Calculated properties

| Crystal | System | Theory | Remark | Result |
|---|---|---|---|---|
| OH-terminated a-SiO2, 4.1 OH/nm² | etch step (*O)2SiF2 + HF(g) → (*O)SiF3 + *OH (HF breaking the Si-O back bond; once the site has reacted with 1 HF), Si site with initial d(Si–F) = 1.57, 1.57 Å and d(Si–O) = 1.61, 1.61 Å, 1.45 nm² supercell | HSE06-D3(BJ)//r²SCAN+rVV10 | not checked against measurements; one patch of a glass that a learned potential made; one site of one small amorphous model; the surface is metastable, as it has a lower form | adsorption energy before reaction (negative if bound) -0.68 eV; reaction energy referenced to the separated reactants -0.50 eV; ΔE (separated reactants → product, best site) -0.56 eV |
| (111) surface of silicon with one Cl atop every top-layer Si atom | etch step H(g) → H (on the site's own Si), with the surface's Si-Si (the named bond) parted (the first reaction of H• near the Si-Si back bond of (*Si)2SiCl2; once the site has reacted with 1 Cl2), A = 1.15 nm² per surface cell | HSE06-D3(BJ)//r²SCAN+rVV10 | not checked against measurements; an adsorbed atom starts beneath the surface; includes the strain of a crowded layer | adsorption energy before reaction (negative if bound) -0.02 eV |